DFT results

formula	space group	system	functional	remark	result
Al₆Cu₆Ti	No. 12	neutral antisite copper on the aluminum sublattice (site 1 of 3), supercell of 26 atoms	r2SCAN	-	mean radial displacement of the defect's first coordination shell (positive outward) -0.032 Å; largest host-atom relaxation distance 0.082 Å
Ca2Au3Zn4Al	P-4m2	neutral Al-on-Au antisite (8-fold site), 30-atom cell	r2SCAN	-	mean radial displacement of the defect's first coordination shell (positive outward) -0.004 Å; largest host-atom relaxation distance 0.049 Å
CrCu₂Se₄	No. 121	neutral antisite copper on the chromium sublattice, supercell of 35 atoms	r2SCAN+rVV10	-	mean radial displacement of the defect's first coordination shell (positive outward) 0.068 Å; largest host-atom relaxation distance 0.118 Å
Hf₃S₄Se₄Zr	No. 10	neutral hafnium vacancy (site 2 of 3), supercell of 24 atoms	r2SCAN+D3(BJ)	-	mean radial displacement of the defect's first coordination shell (positive outward) -0.265 Å; largest host-atom relaxation distance 1.901 Å
YIrBi	P31m	neutral Ir vacancy (next to 3 Bi and 6 Y), 27-atom cell	r2SCAN	-	mean radial displacement of the defect's first coordination shell (positive outward) 0.035 Å; largest host-atom relaxation distance 0.144 Å
RuCoAl	F-43m	neutral Ru vacancy, 24-atom cell	PBEsol	-	mean radial displacement of the defect's first coordination shell (positive outward) -0.158 Å; largest host-atom relaxation distance 1.428 Å
Fe₇Ga₂Sc₃	No. 12	neutral iron vacancy (7-fold site), supercell of 36 atoms	r2SCAN	-	mean radial displacement of the defect's first coordination shell (positive outward) -0.003 Å; largest host-atom relaxation distance 0.191 Å
AuNi₄Sc	No. 216	neutral nickel vacancy, supercell of 24 atoms	r2SCAN	-	mean radial displacement of the defect's first coordination shell (positive outward) -0.022 Å; largest host-atom relaxation distance 0.025 Å
Al₂As₆GaIn₃	No. 8	neutral antisite gallium on the aluminum sublattice (site 1 of 2), supercell of 36 atoms	r2SCAN	-	mean radial displacement of the defect's first coordination shell (positive outward) 0.003 Å; largest host-atom relaxation distance 0.006 Å
Ag₄AlIn₃Sr₂	No. 115	neutral antisite silver on the indium sublattice (4-fold site), supercell of 30 atoms	r2SCAN	-	mean radial displacement of the defect's first coordination shell (positive outward) -0.027 Å; largest host-atom relaxation distance 0.289 Å
Co₂NbRh	No. 123	neutral rhodium vacancy, supercell of 32 atoms	r2SCAN	-	mean radial displacement of the defect's first coordination shell (positive outward) -0.041 Å; largest host-atom relaxation distance 0.099 Å
RuTa₃	No. 223	neutral tantalum vacancy, supercell of 32 atoms	r2SCAN	-	mean radial displacement of the defect's first coordination shell (positive outward) -0.032 Å; largest host-atom relaxation distance 0.291 Å
BaLi₃O₁₂Ta₄	No. 204	neutral oxygen vacancy, supercell of 40 atoms	r2SCAN	-	mean radial displacement of the defect's first coordination shell (positive outward) 0.070 Å; largest host-atom relaxation distance 0.178 Å
HfTi4NbN6	P4mm	neutral Ti-on-Nb antisite, 48-atom cell	r2SCAN	-	mean radial displacement of the defect's first coordination shell (positive outward) -0.049 Å; largest host-atom relaxation distance 0.058 Å
Ca3Mg2Cu2P4	P-3m1	neutral P vacancy (7-fold site), 33-atom cell	r2SCAN	-	mean radial displacement of the defect's first coordination shell (positive outward) -0.004 Å; largest host-atom relaxation distance 0.199 Å
AlInN₄Sc₂	No. 65	neutral nitrogen vacancy (next to 2 Al, 2 In and 2 Sc), supercell of 48 atoms	r2SCAN	-	mean radial displacement of the defect's first coordination shell (positive outward) 0.071 Å; largest host-atom relaxation distance 0.246 Å
CaLaSe₂	No. 141	neutral selenium vacancy, supercell of 32 atoms	r2SCAN	-	mean radial displacement of the defect's first coordination shell (positive outward) -0.009 Å; largest host-atom relaxation distance 0.040 Å
VCo7	P-6m2	neutral Co vacancy (site 1 of 3), 24-atom cell	r2SCAN	doubtful	mean radial displacement of the defect's first coordination shell (positive outward) -0.029 Å; largest host-atom relaxation distance 0.054 Å
BaSi (barium monosilicide)	No. 62	neutral silicon vacancy, supercell of 32 atoms	r2SCAN	-	mean radial displacement of the defect's first coordination shell (positive outward) 0.077 Å; largest host-atom relaxation distance 0.162 Å
IrGaS	Pmn21	neutral Ga vacancy, 24-atom cell	r2SCAN	doubtful: the result may have an error that comes from the set-up or the analysis	mean radial displacement of the defect's first coordination shell (positive outward) 0.009 Å
PPt₅Ti	No. 123	neutral antisite titanium on the phosphorus sublattice, supercell of 28 atoms	r2SCAN	-	mean radial displacement of the defect's first coordination shell (positive outward) 0.065 Å; largest host-atom relaxation distance 0.068 Å
Hf₄N₅Sc	No. 166	neutral hafnium vacancy (site 1 of 2), supercell of 30 atoms	r2SCAN	-	mean radial displacement of the defect's first coordination shell (positive outward) 0.084 Å; largest host-atom relaxation distance 0.089 Å
YO (yttrium monoxide)	No. 166	neutral yttrium vacancy (6-fold site), supercell of 28 atoms	r2SCAN	-	mean radial displacement of the defect's first coordination shell (positive outward) 0.414 Å; largest host-atom relaxation distance 0.417 Å
Al₅GaN₄P₂	No. 8	neutral antisite aluminum on the phosphorus sublattice (site 2 of 2), supercell of 24 atoms	r2SCAN	-	mean radial displacement of the defect's first coordination shell (positive outward) 0.093 Å; largest host-atom relaxation distance 0.298 Å
Hg₃Se₂Te₂Zn	No. 6	neutral mercury vacancy (site 2 of 3), supercell of 32 atoms	r2SCAN	-	mean radial displacement of the defect's first coordination shell (positive outward) -0.385 Å; largest host-atom relaxation distance 0.486 Å
AgBaIn₆	No. 123	neutral antisite barium on the indium sublattice (next to 2 Ag and 3 In), supercell of 32 atoms	r2SCAN	-	mean radial displacement of the defect's first coordination shell (positive outward) 0.256 Å; largest host-atom relaxation distance 0.471 Å
P₂Ru₂Yb	No. 139	neutral ytterbium vacancy, supercell of 25 atoms	r2SCAN	-	mean radial displacement of the defect's first coordination shell (positive outward) 0.005 Å; largest host-atom relaxation distance 0.039 Å
Nb3Zn	Pm-3n	neutral Zn-on-Nb antisite, 32-atom cell	r2SCAN	-	mean radial displacement of the defect's first coordination shell (positive outward) 0.002 Å; largest host-atom relaxation distance 0.085 Å
CN₃Nb₃Ti	No. 221	neutral carbon vacancy, supercell of 32 atoms	r2SCAN	-	mean radial displacement of the defect's first coordination shell (positive outward) -0.078 Å; largest host-atom relaxation distance 0.078 Å
PbS₃Sn₂	No. 2	neutral sulfur vacancy (site 1 of 3), supercell of 36 atoms	r2SCAN	-	mean radial displacement of the defect's first coordination shell (positive outward) -0.235 Å; largest host-atom relaxation distance 0.420 Å
Al₃Cu₂Ir	No. 123	neutral antisite aluminum on the iridium sublattice, supercell of 24 atoms	r2SCAN	-	mean radial displacement of the defect's first coordination shell (positive outward) 0.028 Å; largest host-atom relaxation distance 0.083 Å
GeSi₂Sn	No. 24	neutral antisite silicon on the germanium sublattice, supercell of 32 atoms	PBEsol	-	mean radial displacement of the defect's first coordination shell (positive outward) -0.034 Å; largest host-atom relaxation distance 0.035 Å